Computed values

r²SCAN+rVV10 gives Mn2VTe5 (space group C2/m) a density of 6.44 g/cm³, an energy above competing phases of 38 meV/atom, a cohesive energy of 3.51 eV/atom and a states at Fermi level of 0.45 per eV per atom.
DFT-r2SCAN predicts that Al2WO6 (space group Pbcn) has a density of 6.50 g/cm³, an energy above competing phases of 20 meV/atom and a cohesive energy of 6.41 eV/atom.
optB86b-vdW predicts that SnNbSe4 (space group P2/m) has a magnetic moment of 0.0 μB/atom.
r²SCAN+rVV10 gives IrO(AsO4) (space group P212121, orthorhombic) a volume of 13 Å³/atom.
DFT-HSE06 gives NaMoAsS (space group R3m, rhombohedral) a calculated band gap of 1.5 eV.
DFT-r2SCAN predicts that BaCu2O3 (space group I41/amd, tetragonal) has a largest atomic moment of 0.56 μB, a magnetisation of 0.00 T and a lead of parallel spins over the best other order of -52 meV per magnetic atom.
r²SCAN+rVV10 predicts that Ga3Br5 (space group I41/acd, tetragonal) has a volume of 30 Å³/atom.
DFT-r2SCAN predicts that ScRhIr5SnB (space group Imm2, orthorhombic) has a bulk modulus of 265 GPa.
DFT-r2SCAN predicts that GdNbSiN4 (space group C2/c, monoclinic) has a largest atomic moment of 6.89 μB, a magnetisation of 0.00 T and a lead of parallel spins over the best other order of -2 meV per magnetic atom.
DFT-HSE06 gives BeB12N2 (space group R-3m, rhombohedral) a calculated band gap of 3.8 eV.
DFT-r2SCAN gives Rb3SeS2 (space group Immm, orthorhombic) an electronic permittivity by r2SCAN of 2.85.
DFT-r2SCAN gives MnFePd2 (space group Cmmm) a bulk modulus of 154 GPa.
DFT-HSE06 predicts that CuBO2 (space group I-4, tetragonal) has a calculated band gap of 3.0 eV.
DFT-r2SCAN predicts that Cs8AuTl3In5Ga3 (space group R3c, rhombohedral) has an electronic permittivity by r2SCAN of 9.39.
DFT-r2SCAN predicts that Mg2Al4ZrSiN8 (space group P1, triclinic) has a shear modulus of 98 GPa and a Young's modulus of 248 GPa.
DFT-r2SCAN predicts that the (10-11) surface plane of K4MgP2 (space group R-3m, rhombohedral) has an ionization potential of 2.3 eV.
HSE06+D3 gives Mg6Sb3As (space group P3m1, trigonal) a calculated band gap of 0.8 eV.
r²SCAN+rVV10 gives BiSc2F3 (space group Cmcm, orthorhombic) a formation energy of -3.0 eV/atom.
r²SCAN+rVV10 gives Rh2RuTe6 (space group Pnma, orthorhombic) a formation energy of -0.4 eV/atom.
r²SCAN+rVV10 gives IrWSe5 (space group P1) (remark: the magnetic order is undecided) a largest atomic moment of 0.09 μB, a magnetisation of 0.01 T and a size of the spin polarisation at Fermi level of 69 %.
r²SCAN+rVV10 gives BaIn2BiSb (space group P2/m, monoclinic) a formation energy of -0.6 eV/atom.
DFT-r2SCAN gives AlSi2C2N (space group Cmc21, orthorhombic) a magnetic moment of 0.0 μB/atom.
DFT-r2SCAN gives the (211) surface plane of B2 MnZn a surface energy of 1.5 J/m2.
r²SCAN+rVV10 gives La2PtO5 (space group P21/c, monoclinic) a formation energy of -2.7 eV/atom.
DFT-r2SCAN predicts that PbPtSe (space group P213, cubic) has a magnetic moment of 0.0 μB/atom.
DFT-r2SCAN predicts that BaPdSc2O6 (space group P312, trigonal) has a volume of 16 Å³/atom.
DFT-r2SCAN predicts that PtSi2O6 (space group P-1, triclinic) has a magnetic moment of 0.0 μB/atom.
PBEsol+DMFT at 600 K, paramagnetic predicts that TlTcO3 (space group Pm-3m, cubic) has a mass enhancement by DMFT of 1.57, an electronic heat capacity coefficient γ by DMFT, per formula unit of 8.8 mJ/(mol K²), a largest instantaneous local moment along one axis by DMFT of 1.87 μB, a paramagnet's largest lasting local moment along one axis by DMFT of 0.61 μB and a paramagnet's gap by DMFT of 0.0 eV.
r²SCAN+rVV10 gives BiScTe3 (space group Pnma, orthorhombic) a density of 6.42 g/cm³, an energy above competing phases of 34 meV/atom and a cohesive energy of 3.68 eV/atom.
DFT-r2SCAN predicts that TiGa2Sn2 (space group Amm2, orthorhombic) has a magnetic moment of 0.0 μB/atom.
r²SCAN+rVV10 predicts that Cr2Mo2Te5 (space group P-1, triclinic) (remark: the magnetic order is undecided) has a largest atomic moment of 3.73 μB, a magnetisation of 0.37 T, a size of the spin polarisation at Fermi level of 47 % and a lead of parallel spins over the best other order of 0.0 meV per magnetic atom.
DFT-r2SCAN gives Ca2Cu2Si (space group C2/c, monoclinic) an energy given off on taking up N2 of 4.62 eV per molecule and a mass that the first step takes up as N2 of 9.4 %.